Simulation summary

crystal & case & theory & remark & average length of the stretching bonds [Å] \\
\hline
SiO2(101) (α-cristobalite, 4.9 single silanols/nm²) & band of the symmetric C-H stretch of CH3 bonded to C (4 modes per cell) at the reacting site after the step O-SiMe3* + [AlMe2(OiPr)]2 → O-Al2Me3(OiPr)2* + SiMe4 (earlier: SiMe3(NMe2) binds at O-H and loses NMe2 as HNMe2), 1.6 nm² cell & DFT (PBEsol) & the product may have lower forms & 1.104 \\